ReFe3 in P63/mmc, (0001) surface, 4.0 Å film / DFT-PBEsol (remark: doubtful) / density of states within about 0.2 eV of the Fermi energy: 1.702 states/eV per atom